Simulation summary

According to MS-B86bl, Be2 Hg1 S1 Se2 [No. 156] has a directionally averaged hole effective mass (harmonic mean) of 0.359 m_0. According to r2SCAN, Ge1 N8 Sc6 Zn1 [No. 111] (remark: doubtful) has a directionally averaged hole effective mass (harmonic mean) of 4.518 m_0. At the r2SCAN level, Cs2 F4 Sr1 [No. 139] (remark: doubtful) shows a directionally averaged hole effective mass (harmonic mean) of 4.706 m_0. According to r2SCAN, ScHOSe [P21/m] has a directionally averaged hole effective mass (harmonic mean) of 0.665 m_0.